First-principles data

phosphorus–lanthanum neutral-atom pair in isolation, lowest electronic state found, head-on collision, by centre-of-mass energy
functional: scalar-relativistic MP2
remark: not checked against measurements
turning-point distance for a collision energy of 1 eV: 1.843 Å
turning-point distance for a collision energy of 30 eV: 1.409 Å
turning-point distance for a collision energy of 100 eV: 1.121 Å
turning-point distance for a collision energy of 300 eV: 0.829 Å
turning-point distance for a collision energy of 1000 eV: 0.574 Å

argon–bromine neutral-atom pair in isolation, lowest electronic state found, head-on collision, by centre-of-mass energy
functional: scalar-relativistic CCSD(T)
remark: not checked against measurements
turning-point distance for a collision energy of 1 eV: 2.348 Å
turning-point distance for a collision energy of 3 eV: 2.048 Å
turning-point distance for a collision energy of 10 eV: 1.698 Å
turning-point distance for a collision energy of 30 eV: 1.364 Å
turning-point distance for a collision energy of 100 eV: 1.056 Å
turning-point distance for a collision energy of 300 eV: 0.780 Å

an isolated pair of neutral Cl and Ti atoms, lowest electronic state found, head-on collision, by centre-of-mass energy
functional: scalar-relativistic LDA
remark: not checked against measurements
turning-point distance for a collision energy of 1000 eV: 0.4645 Å
turning-point distance for a collision energy of 3000 eV: 0.304 Å

molybdenum–iridium neutral-atom pair in isolation, lowest electronic state found, head-on collision, by centre-of-mass energy
functional: scalar-relativistic MP2
remark: not checked against measurements
turning-point distance for a collision energy of 300 eV: 0.950 Å
turning-point distance for a collision energy of 1000 eV: 0.722 Å
turning-point distance for a collision energy of 3000 eV: 0.530 Å

scandium–molybdenum neutral-atom pair in isolation, lowest electronic state found, head-on collision, by centre-of-mass energy
functional: scalar-relativistic r2SCAN
remark: not checked against measurements
turning-point distance for a collision energy of 1 eV: 1.691 Å
turning-point distance for a collision energy of 3 eV: 1.610 Å
turning-point distance for a collision energy of 10 eV: 1.452 Å
turning-point distance for a collision energy of 30 eV: 1.264 Å
turning-point distance for a collision energy of 100 eV: 1.022 Å
turning-point distance for a collision energy of 300 eV: 0.803 Å

an isolated pair of neutral Tc and Bi atoms, lowest electronic state found, head-on collision, by centre-of-mass energy
functional: scalar-relativistic MP2
remark: not checked against measurements
turning-point distance for a collision energy of 300 eV: 1.005 Å
turning-point distance for a collision energy of 1000 eV: 0.752 Å
turning-point distance for a collision energy of 3000 eV: 0.551 Å

silicon–strontium neutral-atom pair in isolation, lowest electronic state found, head-on collision, by centre-of-mass energy
functional: scalar-relativistic LDA
remark: not checked against measurements
turning-point distance for a collision energy of 1 eV: 2.039 Å
turning-point distance for a collision energy of 3 eV: 1.855 Å
turning-point distance for a collision energy of 10 eV: 1.585 Å
turning-point distance for a collision energy of 30 eV: 1.322 Å
turning-point distance for a collision energy of 100 eV: 1.029 Å
turning-point distance for a collision energy of 300 eV: 0.747 Å

zinc–palladium neutral-atom pair in isolation, lowest electronic state found, head-on collision, by centre-of-mass energy
functional: scalar-relativistic MP2
remark: not checked against measurements
turning-point distance for a collision energy of 1 eV: 1.830 Å
turning-point distance for a collision energy of 3 eV: 1.726 Å
turning-point distance for a collision energy of 10 eV: 1.547 Å
turning-point distance for a collision energy of 30 eV: 1.338 Å
turning-point distance for a collision energy of 100 eV: 1.083 Å
turning-point distance for a collision energy of 300 eV: 0.843 Å

chlorine–iodine neutral-atom pair in isolation, lowest electronic state found, head-on collision, by centre-of-mass energy
functional: scalar-relativistic LDA
remark: not checked against measurements
turning-point distance for a collision energy of 1 eV: 1.815 Å
turning-point distance for a collision energy of 3 eV: 1.746 Å
turning-point distance for a collision energy of 10 eV: 1.600 Å
turning-point distance for a collision energy of 30 eV: 1.399 Å
turning-point distance for a collision energy of 100 eV: 1.121 Å
turning-point distance for a collision energy of 300 eV: 0.843 Å

silicon–zinc neutral-atom pair in isolation, lowest electronic state found, head-on collision, by centre-of-mass energy
functional: scalar-relativistic Hartree-Fock
remark: not checked against measurements
turning-point distance for a collision energy of 1 eV: 1.971 Å
turning-point distance for a collision energy of 3 eV: 1.770 Å
turning-point distance for a collision energy of 10 eV: 1.479 Å
turning-point distance for a collision energy of 30 eV: 1.183 Å
turning-point distance for a collision energy of 100 eV: 0.897 Å
turning-point distance for a collision energy of 300 eV: 0.688 Å

potassium–nickel neutral-atom pair in isolation, lowest electronic state found, head-on collision, by centre-of-mass energy
functional: scalar-relativistic MP2
remark: not checked against measurements
turning-point distance for a collision energy of 30 eV: 1.147 Å
turning-point distance for a collision energy of 100 eV: 0.903 Å
turning-point distance for a collision energy of 300 eV: 0.696 Å
turning-point distance for a collision energy of 1000 eV: 0.502 Å
turning-point distance for a collision energy of 3000 eV: 0.3349 Å

rubidium–palladium neutral-atom pair in isolation, lowest electronic state found, head-on collision, by centre-of-mass energy
functional: scalar-relativistic MP2
remark: not checked against measurements
turning-point distance for a collision energy of 1000 eV: 0.665 Å
turning-point distance for a collision energy of 3000 eV: 0.4715 Å